BiSbSe$_3$, freestanding sheet, under an in-plane biaxial strain of -2% by LDA (remark: doubtful) → ionisation energy 5.5 eV
CaH$_4$MgO$_4$, freestanding sheet by PBE → ionisation energy 4.7 eV
SnGeSeTe, sheet by WC (remark: doubtful) → ionisation energy 4.7 eV
ordered Sn$_{0.5}$Ge$_{0.5}$Se, freestanding sheet, under an in-plane biaxial strain of +1.5% by rev-vdW-DF2 → ionisation energy 5.1 eV
tin(IV) selenide (SnSe$_2$), freestanding sheet, +1.2% in-plane uniaxial strain perpendicular to the shortest lattice vector by HSE06@PBE → ionisation energy 6.5 eV
InGaTe2, sheet by r2SCAN (remark: doubtful) → ionisation energy 5.6 eV
boron nitride (BN), freestanding sheet by WC → ionisation energy 6.0 eV
Pt$_2$S$_2$Se$_4$Ti, freestanding sheet by PBEsol (remark: doubtful) → ionisation energy 5.5 eV
BiInTe$_3$, freestanding sheet by PBE (remark: doubtful) → ionisation energy 5.3 eV
HfSe2, sheet, +0.8% biaxial strain in its plane by PBEsol → ionisation energy 5.5 eV
ZrSnS4, sheet, +2.4% uniaxial strain in its plane, at right angles to a shortest lattice vector, other dimensions held by PBEsol → ionisation energy 6.5 eV
BrNZn$_2$, freestanding sheet by LDA → ionisation energy 4.1 eV